Simulation summary

Hf6NiPd5Ga6 (space group P-6), middle one of the dopant pairs by r2SCAN -> shortest Ni···Ni pair distance d_min 3.872 angstrom
BaLa2Cu (space group P-3m1) by PET-OMat-S (machine-learned potential) -> elastic modulus C11 16.90 GPa, elastic modulus C12 22.55 GPa, elastic modulus C13 13.65 GPa, elastic modulus C33 28.61 GPa, elastic modulus C44 7.24 GPa
HfZrSSe3 (space group Cm) by r²SCAN+D3(BJ) -> average volume per atom 24.7 Å^3/atom
SrPtGa (space group P-6m2), (11-20) slab, thickness t = 10.8 Å by PBEsol -> E_surf 0.96 J/m^2
SrMg2Au (space group Cmcm) by r2SCAN -> formation energy per atom -0.51 eV atom⁻¹
ordered Mg0.5Cd0.5S (space group R3m), neutral missing Cd atom (site 1 of 2), supercell of 32 atoms by DD-PBE0 -> calculated largest E_g near the Fermi energy 2.058 eV, calculated E_LUMO − E_HOMO 0.605 eV, total spin magnetic moment of the cell 2 μ_B, largest on-site spin moment 0.441 μ_B
InAuZrTe3 (space group P-1), Hg at the In position, 1 of 6 replaced by PET-OMat-S (machine-learned potential) -> substitution energy E_sub 0.44 eV
AuZn4Ga (space group P4/mmm), Ge at the Ga position, 1 of 4 replaced by r2SCAN -> mean density of states in a window of roughly ±0.4 eV centred on E_F 0.234 states/eV per atom